| Compound | Space group | System | Method | Remark | Result |
|---|---|---|---|---|---|
| Nb2CN | No. 194 | substitutional B on the C site (BC), substitution level 1/8 | r²SCAN | - | substitution energy E_sub 0.33 eV |
| Ti2N (titanium nitride) | No. 162 | (11-20)-oriented surface, 10.2-Å-thick slab | BEEF-vdW | doubtful: it includes the strain energy of another functional's geometry | E_surf 2.54 J m-2 |
| ordered Zr0.125Ti0.875Se | No. 8 | - | r²SCAN | - | mean Ti–neighbor distance (8 nearest neighbors) 2.735 Å; mean Zr–neighbor distance (8 nearest neighbors) 2.791 Å |
| Pd2AuZn6 | P-62m | neutral Pd-on-Zn antisite (12-fold site), 27-atom cell, from the pure elements | r²SCAN | - | defect formation enthalpy ΔHf -0.48 eV |
| TiTa2 | I4/mmm | Hf substituting for Ta, 1 in 18 | GGA-PBEsol | - | substitution energy E_sub 0.17 eV |
| Zr6Mn7 intermetallic | No. 166 | (10-11)-oriented surface, 8.4-Å-thick slab | GGA-PBEsol | doubtful: the cells may be in different spin or electronic states, so their differences needn't come from the stated change | net spin moment 0.25 Bohr magnetons per atom |
| Y4Pd3Cu | Pmm2 | neutral Y vacancy (next to 2 Cu and 5 Pd), 32-atom cell | r²SCAN | - | density of states N(E) averaged over approximately EF ± 0.4 eV 0.660 states/eV per atom |
| CaAgGa4 intermetallic | No. 12 | - | GGA-PBEsol | - | calculated energy band gap 0.00 eV |